Calculated properties

Q: What does r²SCAN+rVV10 give for the reaction Hf(OH)3* + F* + H2O(g) → Hf(OH)4* + HF(g) at a top Hf atom (originally bonded to 6 F; already out on the surface, 6.3 Å from its lattice site) on F-terminated m-HfO2(-111) (18.3 F nm⁻²) (in a rebuilt form of the surface, 1.31 nm² cell) (remark: not checked against measurements; a state is an ion pair, not a neutral adsorbed molecule; a state may be metastable; includes a rearrangement of the surface; the surface has many rebuilt forms, and lower ones may exist; the surface is metastable, as it has a lower form)?
A: The reaction energy ΔE for taking up the ligand is 0.20 eV.

Q: What does DFT (PBEsol) give for calcium interstitial migration in rhombohedral AlLaO3 (path: the lowest for long-range travel along one line, charge +2) (remark: an unconfirmed saddle; not checked against measurements)?
A: The diffusion energy barrier is 1.38 eV.

Q: What does PBEsol on HSE06 geometries give for the phosphorus-phosphorus pair (P(In)–P(In)) in zincblende InP (charge +1, spin 1/2, about C1 symmetry, nucleus: P with 1 P at 2.23 Å and 3 In at 2.59 to 2.64 Å, 4.1 Å from the atom with the most spin) (remark: this charge is never the stable one; the isotropic part lacks core polarization; in a test radical the isotropic part was over 25% off the all-electron value)?
A: The ³¹P Fermi contact hyperfine constant is 86.8 MHz and the ³¹P anisotropic hyperfine coupling constant b (A∥ = a + 2b) is 17.5 MHz.

Q: What does r²SCAN+rVV10 give for phosphorus at an interstitial site (P(i)) in cristobalite-like GeSe2 (I-42d, tetragonal) (remark: the guest may have taken a host atom's site)?
A: The Bader charge on P for defect charge state q = +1 is -0.17 e.